initially clean Al(111) with 1.2 O atoms added per nm², recoil ejection of Al from the surface, Al launched straight out along the surface normal, E_recoil = 5.224 eV, 9×Al-Al + 1×Al-O bonds, 0.76 Å under the highest atom, A = 0.83 nm², T = 0 K, one run
functional: r²SCAN molecular dynamics
magnetic moment within the Al's atomic spheres (at 75.3 fs): 0.00 μB
magnetic moment within the Al's atomic spheres (at 93.3 fs): 0.07 μB
magnetic moment within the Al's atomic spheres (at 120.3 fs): 0.10 μB
magnetic moment within the Al's atomic spheres (at 150.3 fs): 0.11 μB